First-principles data

AlB3P4 (P-43m) | SCAN (remark: doubtful: it includes the strain energy of another functional's geometry) | mixing energy relative to BP and AlP in the F-43m structure 273.6 meV/atom
AlBP<sub>2</sub> (No. 115) | PBEsol (remark: doubtful: the cell and its end members may not have kept one structure) | mixing energy relative to BP and AlP in the F-43m structure 260.0 meV/atom